DFT results

a-InGaZnO (In:Ga:Zn = 5:1:6), O atom (neighbours Zn at 1.95 Å (which has 4 O), Zn at 1.95 Å (4 O), In at 2.12 Å (5 O), Zn at 2.14 Å (5 O)), pristine, quenched model 4, 1 eV broadening, energies calibrated against the measured ZnO peak
functional: r²SCAN with a full core hole
remark: not checked against measurements; a learned potential made the glass
O K-edge XANES peak height (absolute cross section, peak 1 of 2): 1.00 Mb
X-ray absorption cross-section σ at the 2nd of 2 O K-edge peaks: 0.60 Mb

amorphous InGaZnO4, O atom (neighbours Ga at 1.87 Å (which has 4 O), Ga at 1.96 Å (5 O), Ga at 2.02 Å (6 O), In at 2.21 Å (6 O)), defect-free, quenched sample 4, 1 eV broadening, energy scale calibrated to ZnO's measured peak
functional: LAK with a full core hole on r²SCAN geometries
remark: not checked against measurements; a learned potential made the glass
O K-edge XANES peak height (absolute cross section, peak 1 of 2): 1.06 Mb
X-ray absorption cross-section σ at the 2nd of 2 O K-edge peaks: 0.84 Mb

amorphous In-Zn oxide (In:Zn = 1:1), O atom (neighbours Zn at 2.01 Å (which has 4 O), In at 2.07 Å (4 O), In at 2.20 Å (6 O); 2.69 Å from the defect) at an O vacancy (charge +2; the missing O was bonded to 2 In and 2 Zn; nearest metals Zn at 2.1 Å, In at 2.3 Å, In at 2.5 Å, Zn at 3.0 Å and Zn at 3.1 Å), 1 eV broadening, energy scale calibrated to ZnO's measured peak
functional: r²SCAN with a full core hole
remark: not checked against measurements; a learned potential made the glass
O K-edge XANES peak height (absolute cross section, peak 1 of 4): 0.92 Mb
X-ray absorption cross-section σ at the 2nd of 4 O K-edge peaks: 0.77 Mb
photoabsorption cross-section σ at the 3rd of 4 O K-edge peaks: 0.76 Mb
O K-edge XAS intensity at the top of peak 4 of 4 (as a cross section): 0.37 Mb

am-In2O3, O atom (neighbours In at 2.04 Å (which has 4 O), In at 2.09 Å (5 O), In at 2.14 Å (4 O)), pristine, quenched model 3, 1 eV broadening, energies calibrated against the measured ZnO peak
functional: r²SCAN with a full core hole
remark: not checked against measurements; a learned potential made the glass
O K-edge XANES peak height (absolute cross section, peak 1 of 4): 0.91 Mb
X-ray absorption cross-section σ at the 2nd of 4 O K-edge peaks: 0.89 Mb
photoabsorption cross-section σ at the 3rd of 4 O K-edge peaks: 0.58 Mb
O K-edge XAS intensity at the top of peak 4 of 4 (as a cross section): 0.33 Mb

a-InGaZnO (In:Ga:Zn = 1:1:4), O atom (neighbours Zn at 1.94 Å (which has 4 O), Zn at 1.94 Å (4 O), Zn at 1.94 Å (4 O), Zn at 2.27 Å (5 O)), pristine, quenched model 3, 1 eV broadening, energies calibrated against the measured ZnO peak
functional: r²SCAN with half a core hole
remark: not checked against measurements; a learned potential made the glass
O K-edge XANES peak height (absolute cross section, peak 1 of 3): 0.77 Mb
X-ray absorption cross-section σ at the 2nd of 3 O K-edge peaks: 1.10 Mb
photoabsorption cross-section σ at the 3rd of 3 O K-edge peaks: 0.73 Mb

amorphous In-Ga-Zn oxide (In:Ga:Zn = 3:1:1), O atom (neighbours In at 2.11 Å (which has 6 O), In at 2.13 Å (6 O), In at 2.19 Å (6 O), In at 2.37 Å (6 O)), defect-free, quenched sample 3, 1 eV broadening, energy scale calibrated to ZnO's measured peak
functional: r²SCAN with half a core hole
remark: not checked against measurements; a learned potential made the glass
O K-edge XANES peak height (absolute cross section, peak 1 of 4): 1.29 Mb
X-ray absorption cross-section σ at the 2nd of 4 O K-edge peaks: 0.83 Mb
photoabsorption cross-section σ at the 3rd of 4 O K-edge peaks: 0.81 Mb
O K-edge XAS intensity at the top of peak 4 of 4 (as a cross section): 0.47 Mb

amorphous In-Ga-Zn oxide (In:Ga:Zn = 2:1:2), O atom (neighbours Zn at 2.10 Å (which has 6 O), In at 2.11 Å (6 O), In at 2.20 Å (5 O), In at 2.28 Å (6 O)), defect-free, quenched sample 4, 1 eV broadening, energy scale calibrated to ZnO's measured peak
functional: r²SCAN with a full core hole
remark: not checked against measurements; a learned potential made the glass
O K-edge XANES peak height (absolute cross section, peak 1 of 5): 0.87 Mb
X-ray absorption cross-section σ at the 2nd of 5 O K-edge peaks: 0.80 Mb
photoabsorption cross-section σ at the 3rd of 5 O K-edge peaks: 0.76 Mb
O K-edge XAS intensity at the top of peak 4 of 5 (as a cross section): 0.77 Mb
O K-edge XAS intensity at the top of peak 5 of 5 (as a cross section): 0.33 Mb

a-InGaZnO (In:Ga:Zn = 4:1:1), O atom (of a hydroxyl; neighbours Ga at 1.96 Å (which has 4 O), In at 2.28 Å (5 O), In at 2.35 Å (5 O); H at 0.972 Å; 0.97 Å from the defect) at interstitial H (charge +1; as a hydroxyl; nearest metals Ga at 2.4 Å, In at 2.7 Å, In at 2.7 Å, Ga at 2.9 Å and Ga at 3.1 Å), spectral broadening 1 eV, measured ZnO peak used as the energy calibration standard
functional: LAK with a full core hole on r²SCAN geometries
remark: not checked against measurements; a learned potential made the glass
O K-edge XANES peak height (absolute cross section, peak 1 of 2): 1.58 Mb
X-ray absorption cross-section σ at the 2nd of 2 O K-edge peaks: 0.98 Mb

amorphous In-Ga-Zn oxide (In:Ga:Zn = 1:3:6), O atom (neighbours Ga at 1.82 Å (which has 4 O), In at 2.03 Å (5 O), Zn at 2.16 Å (5 O)), defect-free, quenched sample 1, 1 eV broadening, energy scale calibrated to ZnO's measured peak
functional: r²SCAN with a full core hole
remark: not checked against measurements; a learned potential made the glass
O K-edge XANES peak height (absolute cross section, peak 1 of 3): 0.91 Mb
X-ray absorption cross-section σ at the 2nd of 3 O K-edge peaks: 0.61 Mb
photoabsorption cross-section σ at the 3rd of 3 O K-edge peaks: 0.45 Mb

amorphous Ga2O3, O atom (neighbours Ga at 1.86 Å (which has 4 O), Ga at 1.87 Å (4 O), Ga at 1.89 Å (5 O)), defect-free, quenched sample 1, 1 eV broadening, energy scale calibrated to ZnO's measured peak
functional: LAK with a full core hole on r²SCAN geometries
remark: not checked against measurements; a learned potential made the glass
oxygen K-shell absorption cross-section σ at the spectrum's only peak: 1.18 Mb

a-InGaZnO (In:Ga:Zn = 1:2:1), O atom (neighbours Zn at 1.98 Å (which has 5 O), Ga at 2.01 Å (5 O), In at 2.18 Å (5 O), In at 2.25 Å (5 O); 2.79 Å from the defect) at an O vacancy (charge +2; the missing O was bonded to 3 In; nearest metals In at 2.3 Å, In at 2.5 Å, In at 2.7 Å, Ga at 3.3 Å and Ga at 3.9 Å), spectral broadening 1 eV, measured ZnO peak used as the energy calibration standard
functional: LAK with a full core hole on r²SCAN geometries
remark: not checked against measurements; a learned potential made the glass
O K-edge XANES peak height (absolute cross section, peak 1 of 5): 0.84 Mb
X-ray absorption cross-section σ at the 2nd of 5 O K-edge peaks: 0.86 Mb
photoabsorption cross-section σ at the 3rd of 5 O K-edge peaks: 0.53 Mb
O K-edge XAS intensity at the top of peak 4 of 5 (as a cross section): 0.54 Mb
O K-edge XAS intensity at the top of peak 5 of 5 (as a cross section): 0.45 Mb

a-InGaZnO (In:Ga:Zn = 3:1:2), O atom (neighbours Ga at 1.82 Å (which has 4 O), Ga at 1.84 Å (4 O), In at 2.27 Å (6 O)), pristine, quenched model 4, 1 eV broadening, energies calibrated against the measured ZnO peak
functional: r²SCAN with half a core hole
remark: not checked against measurements; a learned potential made the glass
O K-edge XANES peak height (absolute cross section, peak 1 of 4): 1.20 Mb
X-ray absorption cross-section σ at the 2nd of 4 O K-edge peaks: 1.08 Mb
photoabsorption cross-section σ at the 3rd of 4 O K-edge peaks: 0.92 Mb
O K-edge XAS intensity at the top of peak 4 of 4 (as a cross section): 0.64 Mb

a-InGaZnO (In:Ga:Zn = 1:3:2), O atom (neighbours Ga at 1.83 Å (which has 4 O), Zn at 1.94 Å (4 O), Ga at 2.07 Å (5 O), In at 2.43 Å (6 O)), pristine, quenched model 4, 1 eV broadening, energies calibrated against the measured ZnO peak
functional: LAK with a full core hole on r²SCAN geometries
remark: not checked against measurements; a learned potential made the glass
O K-edge XANES peak height (absolute cross section, peak 1 of 3): 1.25 Mb
X-ray absorption cross-section σ at the 2nd of 3 O K-edge peaks: 0.37 Mb
photoabsorption cross-section σ at the 3rd of 3 O K-edge peaks: 0.37 Mb

amorphous In-Ga mixed oxide with a molar In-to-Ga ratio of 1:1, O atom (neighbours Ga at 1.88 Å (which has 5 O), In at 2.14 Å (6 O), In at 2.35 Å (6 O), In at 2.50 Å (6 O)), quenched configuration 2, free of defects, after an energy-lowering rearrangement, broadening width 1 eV, measured ZnO peak used as the energy calibration standard
functional: LAK with a full core hole on r²SCAN geometries
remark: not checked against measurements; a learned potential made the glass
O K-edge XANES peak height (absolute cross section, peak 1 of 3): 1.29 Mb
X-ray absorption cross-section σ at the 2nd of 3 O K-edge peaks: 0.84 Mb
photoabsorption cross-section σ at the 3rd of 3 O K-edge peaks: 0.38 Mb

a-InGaZnO (In:Ga:Zn = 4:2:3), O atom (neighbours Ga at 1.93 Å (which has 5 O), Zn at 2.02 Å (5 O), In at 2.24 Å (6 O), In at 2.26 Å (6 O)), pristine, quenched model 2, 1 eV broadening, energies calibrated against the measured ZnO peak
functional: r²SCAN with half a core hole
remark: not checked against measurements; a learned potential made the glass
O K-edge XANES peak height (absolute cross section, peak 1 of 2): 0.96 Mb
X-ray absorption cross-section σ at the 2nd of 2 O K-edge peaks: 1.12 Mb

amorphous In-Ga mixed oxide with a molar In-to-Ga ratio of 3:1, O atom (of a hydroxyl; neighbours In at 2.21 Å (which has 6 O), In at 2.25 Å (6 O), In at 2.41 Å (7 O); H at 0.973 Å; 0.97 Å from the defect) at interstitial H (charge +1; as a hydroxyl; nearest metals In at 2.7 Å, In at 2.8 Å, In at 2.8 Å, Ga at 3.0 Å and In at 3.2 Å), spectral broadening 1 eV, measured ZnO peak used as the energy calibration standard
functional: LAK with a full core hole on r²SCAN geometries
remark: not checked against measurements; a learned potential made the glass; includes a lasting rearrangement of the glass
O K-edge XANES peak height (absolute cross section, peak 1 of 2): 1.68 Mb
X-ray absorption cross-section σ at the 2nd of 2 O K-edge peaks: 0.62 Mb

a-InGaZnO (In:Ga:Zn = 2:2:1), O atom (of a hydroxyl; neighbours Ga at 1.92 Å (which has 5 O), Zn at 2.00 Å (4 O); H at 0.995 Å; 1.0 Å from the defect) at interstitial H (charge +1; as a hydroxyl; nearest metals Ga at 2.3 Å, Zn at 2.5 Å, Zn at 2.9 Å, In at 3.0 Å and In at 3.1 Å), spectral broadening 1 eV, measured ZnO peak used as the energy calibration standard
functional: r²SCAN with a full core hole
remark: not checked against measurements; a learned potential made the glass
O K-edge XANES peak height (absolute cross section, peak 1 of 2): 1.19 Mb
X-ray absorption cross-section σ at the 2nd of 2 O K-edge peaks: 1.42 Mb

a-InGaZnO (In:Ga:Zn = 10:1:1), O atom (neighbours In at 2.17 Å (which has 6 O), In at 2.23 Å (6 O), In at 2.23 Å (6 O), In at 2.28 Å (5 O)), pristine, quenched model 1, 1 eV broadening, energies calibrated against the measured ZnO peak
functional: r²SCAN with half a core hole
remark: not checked against measurements; a learned potential made the glass
O K-edge XANES peak height (absolute cross section, peak 1 of 2): 1.25 Mb
X-ray absorption cross-section σ at the 2nd of 2 O K-edge peaks: 1.13 Mb

amorphous In-Ga-Zn oxide (In:Ga:Zn = 5:1:3), mean spectrum of 8 random O atoms, defect-free, quenched sample 2, 1 eV broadening, energy scale calibrated to ZnO's measured peak
functional: r²SCAN with a full core hole
remark: not checked against measurements; a learned potential made the glass
O K-edge XANES peak height (absolute cross section, peak 1 of 2): 0.85 Mb
X-ray absorption cross-section σ at the 2nd of 2 O K-edge peaks: 0.86 Mb

amorphous In-Ga-Zn oxide (In:Ga:Zn = 2:1:1), O atom (neighbours Ga at 1.82 Å (which has 4 O), In at 2.08 Å (5 O), In at 2.23 Å (6 O); 3.39 Å from the defect) at an O vacancy (charge 0; the missing O was bonded to 3 In and 1 Zn; nearest metals Zn at 1.7 Å, In at 1.8 Å, In at 2.2 Å, In at 2.6 Å and Zn at 3.5 Å), 1 eV broadening, energy scale calibrated to ZnO's measured peak
functional: r²SCAN with half a core hole
remark: not checked against measurements; a learned potential made the glass
O K-edge XANES peak height (absolute cross section, peak 1 of 2): 1.01 Mb
X-ray absorption cross-section σ at the 2nd of 2 O K-edge peaks: 1.06 Mb

a-InGaZnO (In:Ga:Zn = 1:1:2), O atom (neighbours Zn at 1.94 Å (which has 4 O), Zn at 1.97 Å (4 O), In at 2.17 Å (6 O)), pristine, quenched model 1, 1 eV broadening, energies calibrated against the measured ZnO peak
functional: LAK with a full core hole on r²SCAN geometries
remark: not checked against measurements; a learned potential made the glass
O K-edge XANES peak height (absolute cross section, peak 1 of 3): 0.94 Mb
X-ray absorption cross-section σ at the 2nd of 3 O K-edge peaks: 0.73 Mb
photoabsorption cross-section σ at the 3rd of 3 O K-edge peaks: 0.42 Mb

amorphous In-Zn mixed oxide with a molar In-to-Zn ratio of 1:3, O atom (neighbours Zn at 1.99 Å (which has 3 O), Zn at 2.02 Å (4 O), In at 2.13 Å (6 O), In at 2.30 Å (6 O)), pristine, quenched model 4, 1 eV broadening, energies calibrated against the measured ZnO peak
functional: r²SCAN with a full core hole
remark: not checked against measurements; a learned potential made the glass
O K-edge XANES peak height (absolute cross section, peak 1 of 2): 1.21 Mb
X-ray absorption cross-section σ at the 2nd of 2 O K-edge peaks: 0.79 Mb